Simulation summary

| Formula | Symmetry | Case | Method | Remark | E_vac − E_F [eV] |
|---|---|---|---|---|---|
| Ag₃Cu₄ (112̄0) | R3̄m | 4.1 Å film | r2SCAN+SOC | doubtful: the k-mesh, or the interpolation on it, may be too coarse | 4.28 |
| Fe₃PtNi₂ (100) | Pmma | 7.3 Å film | BEEF-vdW | - | 4.92 |
| Y₂GaTe (001) | Cmcm | 8.2 Å film | r2SCAN+SOC | - | 3.25 |
| GdTe₃ (gadolinium tritelluride) | - | Br(Te) center (6-fold site) in a sheet, 1 in 24 | HISS | doubtful | 5.12 |
| ErFe2Si2 | I4/mmm | (100) surface, 5.8 Å film | DFT-PBEsol | - | 4.03 |
| ZnPSeS₂ | - | Se(P)× center in a sheet, 30-atom cell | DFT (LDA) | doubtful: the cell, or its vacuum, may be too small for this result | 5.37 |
| La₃PSe₂ (001) | Immm | 19.2 Å film | HSEsol | - | 2.44 |
| In2AsSb | P4/nmm | (100) surface, 8.5 Å film | DFT-PBEsol | - | 4.52 |